Calculations on the (110) surface of HfTe2Cl2 [C2/m] (10.7 Å film) with DFT (PBEsol) yield an average nearest-neighbor distance of 2.623 Å, a z$_{max}$ − z$_{min}$ of the slab's atomic positions of 10.91 Å and a closest atom–atom distance of 2.341 Å. With r2SCAN meta-GGA, we obtain for a tetragonal Hf$_2$Co$_2$In(100) slab [#127] (10.6 Å film) an average nearest-neighbor distance of 2.594 Å, a z$_{max}$ − z$_{min}$ of the slab's atomic positions of 9.228 Å and a closest atom–atom distance of 2.475 Å. With r2SCAN meta-GGA, we obtain for a Ta$_6$Co$_7$ mu phase(10$\bar{1}$1) slab (4.1 Å film) an average nearest-neighbor distance of 2.391 Å, a z$_{max}$ − z$_{min}$ of the slab's atomic positions of 3.369 Å and a closest atom–atom distance of 2.311 Å. With r2SCAN meta-GGA, we obtain for a B2 VRu(110) slab (16.8 Å film) an average nearest-neighbor distance of 2.529 Å, a z$_{max}$ − z$_{min}$ of the slab's atomic positions of 14.94 Å and a closest atom–atom distance of 2.413 Å. With r2SCAN meta-GGA, we obtain for an orthorhombic CsRbTlBi(010) slab [#44] (15.7 Å film) an average nearest-neighbor distance of 3.424 Å, a z$_{max}$ − z$_{min}$ of the slab's atomic positions of 13.58 Å and a closest atom–atom distance of 3.052 Å. Calculations on the (001) surface of MgGa12 [Im-3] (3.9 Å film) with DFT (PBEsol) yield an average nearest-neighbor distance of 2.724 Å, a z$_{max}$ − z$_{min}$ of the slab's atomic positions of 2.820 Å and a closest atom–atom distance of 2.593 Å. Calculations on a tetragonal Mg$_4$PdAl(100) slab [#97] (6.7 Å film) with r2SCAN meta-GGA yield an average nearest-neighbor distance of 2.665 Å, a z$_{max}$ − z$_{min}$ of the slab's atomic positions of 5.113 Å and a closest atom–atom distance of 2.615 Å. With r2SCAN meta-GGA, we obtain for a tetragonal CaMg$_2$Cu$_4$(100) slab [#139] (9.9 Å film) an average nearest-neighbor distance of 2.542 Å, a z$_{max}$ − z$_{min}$ of the slab's atomic positions of 8.717 Å and a closest atom–atom distance of 2.336 Å. With DFT (PBEsol), we obtain for a (11-20) film of FrLuS2 (about 8 Å thick (on the ordered crystal's own axes), with Cs for the outermost Fr) an average nearest-neighbor distance of 2.792 Å, a vertical distance between the top and bottom atoms of 6.844 Å and a nearest-neighbor distance between a substituted site and the rest of the film of 3.701 Å. Calculations on a two-dimensional crystal of monoclinic CuSO$_4$ [#11] (3 layers) with r²SCAN+D3(BJ) (remark: not the ground state) yield an average nearest-neighbor distance of 1.566 Å, a vertical distance between the top and bottom atoms of 12.41 Å and an average interlayer spacing of 4.714 Å. Calculations on a (001) film of ScHfNi (about 8 Å thick (on the ordered crystal's own axes), with Ti for the outermost Sc) with DFT (PBEsol) yield an average nearest-neighbor distance of 2.429 Å, a vertical distance between the top and bottom atoms of 5.833 Å and a nearest-neighbor distance between a substituted site and the rest of the film of 2.353 Å. With DFT (PBEsol), we obtain for a tetragonal NpOs$_2$Si$_2$(100) slab [#139] (4.1 Å film) (remark: doubtful) an average nearest-neighbor distance of 2.400 Å and a closest atom–atom distance of 2.390 Å. Calculations on a rhombohedral LaAgSeTe(11$\bar{2}$0) slab [#166] (4.7 Å film) with HSE06 hybrid DFT yield an average nearest-neighbor distance of 2.767 Å, a z$_{max}$ − z$_{min}$ of the slab's atomic positions of 3.031 Å and a closest atom–atom distance of 2.717 Å. With r2SCAN meta-GGA, we obtain for an orthorhombic Mn$_5$FeCo$_6$(010) slab [#65] (6.0 Å film) an average nearest-neighbor distance of 2.447 Å, a z$_{max}$ − z$_{min}$ of the slab's atomic positions of 4.078 Å and a closest atom–atom distance of 2.438 Å. With DFT (PBEsol), we obtain for a (100) surface slab of Hf$_4$Ru$_3$Ir (about 11 Å thick ({110} on the underlying cubic axes), with Pt for the outermost Ru) an average nearest-neighbor distance of 2.738 Å, a vertical distance between the top and bottom atoms of 9.278 Å and a nearest-neighbor distance between a substituted site and the rest of the film of 2.700 Å. Calculations on a (10$\bar{1}$0) surface slab of SnAs (about 10 Å thick, with Sb for the outermost As) with DFT (PBEsol) yield an average nearest-neighbor distance of 2.837 Å, a vertical distance between the top and bottom atoms of 9.722 Å and a nearest-neighbor distance between a substituted site and the rest of the film of 2.994 Å. With DFT (PBEsol), we obtain for the (100) surface of HfZrCoSi2 [I-4m2] (5.7 Å film) an average nearest-neighbor distance of 2.485 Å, a z$_{max}$ − z$_{min}$ of the slab's atomic positions of 4.618 Å and a closest atom–atom distance of 2.328 Å. With r2SCAN meta-GGA, we obtain for a monoclinic TiRuO$_4$(001) slab [#14] (7.3 Å film) an average nearest-neighbor distance of 1.880 Å, a z$_{max}$ − z$_{min}$ of the slab's atomic positions of 6.307 Å and a closest atom–atom distance of 1.836 Å. With HSE06 hybrid DFT, we obtain for a tetragonal BeZn$_3$Se$_4$(100) slab [#121] (13.8 Å film) an average nearest-neighbor distance of 2.291 Å, a z$_{max}$ − z$_{min}$ of the slab's atomic positions of 14.36 Å and a closest atom–atom distance of 2.144 Å. With r2SCAN meta-GGA, we obtain for a tetragonal Y$_3$AgCu$_2$(110) slab [#123] (9.8 Å film) an average nearest-neighbor distance of 2.857 Å, a z$_{max}$ − z$_{min}$ of the slab's atomic positions of 7.585 Å and a closest atom–atom distance of 2.789 Å. With HSE06 hybrid DFT, we obtain for a monoclinic K$_2$CaSn$_2$S$_4$(100) slab [#12] (6.5 Å film) an average nearest-neighbor distance of 2.701 Å, a z$_{max}$ − z$_{min}$ of the slab's atomic positions of 5.587 Å and a closest atom–atom distance of 2.547 Å. Calculations on a tetragonal AuAl(001) slab [#129] (5.3 Å film) with r2SCAN meta-GGA yield an average nearest-neighbor distance of 2.563 Å, a z$_{max}$ − z$_{min}$ of the slab's atomic positions of 3.068 Å and a closest atom–atom distance of 2.563 Å. Calculations on a hexagonal ScAu$_5$(10$\bar{1}$0) slab [#189] (8.6 Å film) with r2SCAN meta-GGA yield an average nearest-neighbor distance of 2.764 Å, a z$_{max}$ − z$_{min}$ of the slab's atomic positions of 7.106 Å and a closest atom–atom distance of 2.666 Å. Calculations on an orthorhombic SrZnOTe(100) slab [#36] (10.6 Å film) with HSE06 hybrid DFT yield an average nearest-neighbor distance of 2.230 Å, a z$_{max}$ − z$_{min}$ of the slab's atomic positions of 9.046 Å and a closest atom–atom distance of 1.837 Å.